In7PAs6 (R3)
functional: PBEsol
unit-cell parameter a: 11.33 Å
lattice parameter c: 10.49 Å
mass per unit volume: 5.484 g/cc
mean NN distance: 2.605 Å
smallest first-neighbour distance of indium: 2.558 Å
longest In–neighbour distance in the first coordination sphere: 2.638 Å